Calculated properties

compound	symmetry	system	functional	result
monoclinic HfO₂	-	oxygen-site sulfur adjacent to an interstitial copper atom, q = +2, S = 1/2, 3-fold coordinated O site with a mean Hf–O distance of 2.08 Å, approximate C1 symmetry	DD-PBE0 on HSE06 geometries	summed spin population Σρ(Cu) 0.55 electrons; summed spin population Σρ(Hf) -0.01 electrons; summed spin population Σρ(O) 0.32 electrons; summed spin population Σρ(S) 0.14 electrons
wurtzite ZnO	P63mc	Cu on Zn's site next to Sn on Zn's site, charge +2, spin 1/2, about C1 symmetry	r2SCAN on HSE06 geometries	summed spin population Σρ(Cu) 0.66 electrons; summed spin population Σρ(O) 0.31 electrons; summed spin population Σρ(Sn) 0.00 electrons; summed spin population Σρ(Zn) 0.03 electrons